PET-OMat-S (machine-learned potential) predicts that Fe$_{5}$Ni [Cmmm] ((001) biaxial strain, ε = -1.5%) has a volume per atom of 11.3 Å3/atom.
r2SCAN+rVV10 predicts that Ti$_{5}$CoSb$_{2}$ [I4/mcm] ((100) biaxial strain, ε = +3%) has an electronic density of states near the Fermi level (within about 0.4 eV) of 1.217 states/eV per atom.
PET-OMat-S (machine-learned potential) predicts that Ag$_{3}$Zn [R-3m] has a bulk modulus B of 87 GPa.
GW (G0W0 from PBE) gives SnSi5 [Imm2] a calculated minimum direct band gap of 1.076 eV.